First-principles data

PBEsol, for the best-conducting or the mean polarisation gives ZrPtP (space group Pnma) (wavelength: 633, thickness: 10) (remark: above a zero of ε1 at 1.03 eV that is too damped to count) an energy ħω_pl of the lowest plasma resonance (highest-conductivity or mean polarisation) of 21.05 eV.
LDA gives HfRh6Si3P (space group P-6m2) an inverse absorption coefficient α⁻¹ at 30.4 nm from time-dependent density functional theory of 12.9 nm, an inverse absorption coefficient α⁻¹ at 58.4 nm from time-dependent density functional theory of 7.6 nm, a TDDFT reflectance at 30.4 nm of 1.61 % and a TDDFT reflectance at 58.4 nm of 21.3 %.